Simulation summary

amorphous SiO2 with 4.1 OH per 100 Å² of surface, WF6 adsorbed on a full inhibitor layer of (dimethylamino)trimethylsilane (bound by SiMe3(NMe2) + H* → SiC3H9* + C2H7N; 2.8 per nm²), 1.45 nm² cell by ωB97M-V//r²SCAN+rVV10 (remark: not checked against measurements; one patch of a glass that a learned potential made; the slab has a lower form) -> molecular ΔE_ads (negative for binding) -0.34 eV